Calculated properties

| formula | system | method | remark | result |
|---|---|---|---|---|
| gaseous W(CO)4(PMe3) | name: tetracarbonyl(trimethylphosphine)tungsten | ωB97M-V//ωB97X-D3(BJ) | not checked against measurements; far from the other functionals | adiabatic ionization energy 6.97 eV |
| Cl/Si(100)-(2×1) with Cl-Si-Si-Cl dimers | etch step Cl2(g) → Cl (on the site's neighbour Si) + Cl (on the site's own Si), with the surface's Si-Si parted (the first reaction of Cl2 near the Si-Si back bond of (*O)(*Si)(*SiCl)SiCl; O inserted in one of its back bonds), cell area 1.18 nm² | HSE06-D3(BJ)//r2SCAN+rVV10 with a ωB97M-V cluster correction | r2SCAN+rVV10 missed its lab check on barriers; another bond may react more easily | activation barrier (from the adsorbed state) 1.01 eV; transition-state energy (relative to the separated reactants) 0.83 eV; reverse barrier 3.30 eV; overall barrier (largest rise from any state to a later one) 1.01 eV |